Calculated properties

Q: What does a collision-limit estimate on PBE0-D3(BJ) give for the gas-phase reaction GaCl2(dmp) → GaCl2 + dmp (dmp: 3-dimethylaminopropyl) (remark: not checked against measurements)?
A: The log10 of the upper limit to the high-pressure-limit rate constant (s⁻¹) at 200 °C is -22.1, the log10 of the upper limit to the high-pressure-limit rate constant (s⁻¹) at 300 °C is -14.5 and the log10 of the upper limit to the high-pressure-limit rate constant (s⁻¹) at 400 °C is -9.3.

Q: What does a collision-limit estimate on CCSD(T)//PBE0-D3(BJ) give for the gas-phase reaction BiI → Bi + I (remark: not checked against measurements; spin-orbit coupling is treated only roughly)?
A: The log10 of the upper limit to the high-pressure-limit rate constant (s⁻¹) at 200 °C is -6.3, the log10 of the upper limit to the high-pressure-limit rate constant (s⁻¹) at 300 °C is -2.7 and the log10 of the upper limit to the high-pressure-limit rate constant (s⁻¹) at 400 °C is -0.1.

Q: What does a collision-limit estimate on CCSD(T)//PBE0-D3(BJ) give for the gas-phase reaction SnCl4(thf) → SnCl4 + THF (thf: tetrahydrofuran) (remark: not checked against measurements)?
A: The log10 of the upper limit to the high-pressure-limit rate constant (s⁻¹) at 200 °C is 12.3.

Q: What does a collision-limit estimate on ωB97M(2)//PBE0-D3(BJ) give for the gas-phase reaction IrCp(CO)(CNMe) → IrCp(CO) + CNMe (CNMe: methyl isocyanide) (remark: not checked against measurements; a ground state's spin is unsure)?
A: The log10 of the upper limit to the high-pressure-limit rate constant (s⁻¹) at 200 °C is -14.7, the log10 of the upper limit to the high-pressure-limit rate constant (s⁻¹) at 300 °C is -8.9 and the log10 of the upper limit to the high-pressure-limit rate constant (s⁻¹) at 400 °C is -4.8.